[DFT-PBE] Rb2Pd3Se4 (Fddd): E_f = -0.7 eV atom⁻¹
[MACE-MPA-0 (machine-learned potential)] HfSnGe2O8 (I-4): mean atomic volume = 11 Å³ per atom
[DFT-PBEsol] TaNbN (P3m1): a-axis lattice constant = 3.098 Å, lattice parameter c = 4.809 Å
[DFT-PBE] Bi2O2S (I4/mmm), nitrogen-on-oxygen substitution, 1 out of 10: calculated largest gap near EF = 0.854 eV, calculated energy gap between occupied and unoccupied states = 0.000 eV
[r2SCAN+D3(BJ)] InGa2P3 (I-4m2), neutral interstitial oxygen atom, 30-atom simulation cell, with respect to the elemental phases (remark: doubtful: it includes the strain energy of another functional's geometry): energy of formation = -1.5 eV
[DFT-PBE] CrSi2-type HfSn2(0001) surface, thickness t = 10.3 Å: workfunction = 4.0 eV
[DFT-PBEsol] MgTa2O6 (P42/mnm), (001) surface, 18.4 Å film: electron affinity = 4.8 eV
[DFT (r2SCAN)] tetragonal GeS2(110) surface (I-42d), thickness t = 13.8 Å: valence band maximum below the vacuum level = 6.9 eV
[LAK] SrFe2As2 (I4/mmm) (remark: doubtful): electronic density of states near the Fermi level (within about 0.4 eV) = 0.683 states/eV per atom
[DFT-PBE] Al5InP6(010) surface (Cm), thickness t = 5.9 Å: calculated band gap Eg = 0.5 eV
[AM05] sudburyite (PdSb) (P63/mmc): electronic density of states near the Fermi level (within about 0.2 eV) = 0.426 states/eV per atom, Fermi velocity averaged over the Fermi surface = 8.265 10⁵ m/s
[HSE06@PBE] Cd5ZnSe3Te3 (Cm), neutral selenium on the tellurium site (next to 3 Cd and 1 Zn), 36-atom simulation cell: calculated largest gap near EF = 1.183 eV, calculated energy gap between occupied and unoccupied states = 1.183 eV
[hybrid DFT (HSE06)] KCaCO3F (P-6m2): calculated minimum vertical band gap = 6.235 eV
[DFT (r2SCAN)] Pa3Sb4 (I-43d), neutral interstitial protactinium, in the antimony-rich limit, using a cell of 28 atoms: energy of formation = 5.1 eV
[DFT-PBEsol] YAl2N3 (Cmc21), zinc-on-aluminum substitution, 8.33% Zn substitution: a-axis lattice constant = 10.17 Å, lattice parameter b = 5.761 Å, lattice parameter c = 5.098 Å, average bond length at the dopant site (4 nearest neighbors) = 2.016 Å, relative variation of the volume per atom = 0.702 %
[hybrid DFT (HSE06)] InBiPBr, sheet, under +2% of biaxial strain in its plane (remark: doubtful): electron affinity = 4.6 eV
[DFT-PBEsol] InGa5N6(10-10) surface (P31m), thickness t = 4.9 Å: valence band maximum below the vacuum level = 5.8 eV
[DFT-PBEsol] SrCaIr3O8 (R3m): E_f = -1.5 eV atom⁻¹
[r2SCAN+SOC] BaZn2P2 (I4/mmm), (100) surface, 4.0 Å film (remark: doubtful: it includes the strain energy of another functional's geometry): surface energy σ = 0.7 J m-2
[MACE-MPA-0 (machine-learned potential)] WIrO4 (Cmmm) (remark: doubtful: it relaxed to a cell whose proportions differ from the given one's by over 8%; without LO-TO splitting): maximum zone-center phonon frequency (no LO-TO splitting) = 555 cm-1
[DFT-PBE] Ga2TeSe, neutral selenium on the gallium site (next to 1 Ga and 3 Se) in a sheet, 36-atom simulation cell: geometric thickness (center to center of the outermost atoms) = 5.303 Å, mean outward relaxation of the nearest neighbours around the defect = 0.210 Å, max. displacement of host atoms = 0.473 Å
[DFT-PBE] rock salt SnSe(001) surface, thickness t = 6.0 Å: average nearest-neighbor distance = 2.726 Å, film thickness measured between the outermost atomic centers = 2.729 Å, shortest interatomic distance = 2.726 Å
[DFT-PBEsol] Nb2W2Mo (Cm): electronic density of states near the Fermi level (within about 0.4 eV) = 0.540 states/eV per atom
[DFT-PBEsol] YSn3(111) surface (Pm-3m), thickness t = 10.6 Å (remark: doubtful): electronic density of states near the Fermi level (within about 0.2 eV) = 0.561 states/eV per atom